[r2SCAN meta-GGA] IrLa4PdTe2 [P2/m], neutral Te_Ir center, 32-site supercell: mean outward relaxation of the nearest neighbours around the defect = 0.278 Å, max. displacement of host atoms = 0.294 Å
[BEEF-vdW] Hf2RhRu(110) surface [Fm-3m], thickness t = 4.6 Å (remark: doubtful): average DOS within approximately ±0.2 eV of the Fermi level = 0.690 states/eV per atom
[r2SCAN meta-GGA] CoSi4Ti(11-20) surface [R-3m], thickness t = 9.0 Å: specific surface energy = 1.83 J/m²
[r2SCAN+D3(BJ)] ordered Al1.5In0.5O3 [C2/m] (remark: doubtful: it includes the strain energy of another functional's geometry): ΔE_mix vs. P63/mmc Al2O3 and P63/mmc In2O3 = 83.66 meV/atom
[r2SCAN meta-GGA] AlCuMg2 [P4mm]: average DOS within approximately ±0.2 eV of the Fermi level = 0.326 states/eV per atom, average band velocity magnitude at EF = 10.36 10⁵ m/s
[HSEsol] BSe, neutral V_Se center in a sheet, 36-site supercell: calculated largest energy gap near the Fermi level = 1.014 eV, calculated energy separation between the highest filled and lowest empty states = 0.963 eV
[AM05] Pd3Pt12Ru [P4/mmm], Cu_Pt center (site 3 of 5), sublattice concentration 1/24 (remark: doubtful: it includes the strain energy of another functional's geometry): ΔE_sub = -0.23 eV
[DD-RSH-CAM] CaNi2O8P2 [R-3], Sr_Ca center, sublattice concentration 1/4: calculated largest energy gap near the Fermi level = 8.207 eV, calculated energy separation between the highest filled and lowest empty states = 8.207 eV, total spin moment per cell = 0.000 μB, largest local magnetic moment (spin contribution) = 1.857 μB
[r2SCAN meta-GGA] FrSnAs [P63mc]: atomic volume = 37.4 Å^3/atom
[optB88-vdW] Al3NbPt12 [P4/mmm], In_Al center (site 2 of 2), sublattice concentration 1/6: average DOS within approximately ±0.4 eV of the Fermi level = 0.468 states/eV per atom
[r2SCAN meta-GGA] Ca2ScAgTe4 [P2/m]: B0 = 48 GPa
[r2SCAN+rVV10] CoO6Sc2Sn [R3], S_O center (site 1 of 2), sublattice concentration 1/24: total spin moment per cell = 12 μB, largest local magnetic moment (spin contribution) = 2.637 μB
[r2SCAN+SOC] Sr2AgCu3Sb4 [P-4m2]: average DOS within approximately ±0.4 eV of the Fermi level = 0.300 states/eV per atom
[HSE12] Bi3Li4SbSr4 [I4mm]: effective mass of electrons = 0.22 m0
[PBEsol+D3] NdP(001) surface [Fm-3m], thickness t = 5.8 Å (remark: doubtful: it includes the strain energy of another functional's geometry): specific surface energy = 1.35 J/m²
[HSE06 hybrid DFT] S2Sb, 2D slab (remark: doubtful: the cell's symmetry or starting geometry may have kept it from a lower structure): a-axis length = 3.928 Å, lattice parameter b = 13.77 Å
[optB86b-vdW] HfNiRhZn [I-4m2]: average DOS within approximately ±0.2 eV of the Fermi level = 0.357 states/eV per atom, average band velocity magnitude at EF = 5.579 10⁵ m/s
[GGA-PBEsol] F6HfMn [Fm-3m], neutral V_F center, supercell size: 32 atoms, reference: pure elements: formation energy E_f = 6.18 eV
[PET-OMat-S (machine-learned potential)] IrNiSe4 [C2/m], Te substituting for Se (next to 2 Ir and 1 Ni), 1 in 24 (remark: doubtful: it includes the strain energy of another functional's geometry): ΔE_sub = 0.14 eV
[GGA-PBEsol] BaAuGa2 [Cmcm], (001) surface, 14.4 Å film: average DOS within approximately ±0.2 eV of the Fermi level = 0.561 states/eV per atom
[r2SCAN meta-GGA] ClO3SeTm [Pnma]: atomic volume = 18.0 Å^3/atom
[r2SCAN meta-GGA] double perovskite Sr2AlTaO6 [Fm-3m], In substituting for Sr, 25% In (remark: doubtful): total spin moment per cell = 0.375 μB, largest local magnetic moment (spin contribution) = 0.123 μB
[mBEEF] ordered In0.375Ga0.125Al0.5N [P3m1], P_N center (site 2 of 8), sublattice concentration 1/32 (remark: doubtful: it includes the strain energy of another functional's geometry): ΔE_sub = 1.38 eV
[MACE-MPA-0 (machine-learned potential)] ordered Hf0.25Ti0.75S2 [R-3m]: E_form = -1.33 eV/atom